Sc3TaFe8 [P-4m2] | DFT-r2SCAN | volume per atom: 14 Å³ per atom
GdRhO3 [Pnma] | DFT-r2SCAN | volume per atom: 12 Å³ per atom
Ba12Zn12PdZrS28 [I4/m] | HSEsol | volume per atom: 24 Å³ per atom
VWC2 [P63/mmc] | DFT-r2SCAN | volume per atom: 10 Å³ per atom